DFT results

formula	system	method	remark	shortest bond length Co-Co [Å]	longest bond length Co-Co [Å]	bond length Co-B (to the adsorbate) [Å]	bond length Co-Cl (to the adsorbate) [Å]
bare Co(0001) surface	surface Co atom (bonded to 9 Co, and to B and Cl of the adsorbate; 0.1 Å above the adsorbate-free surface's top heavy atom; one of 3 alike) beside the adsorbed product of the step BCl3 → BCl2* + Cl*, coverage 1.19 per nm²	r2SCAN+rVV10	the product may have lower forms	2.44	2.52	2.07	2.55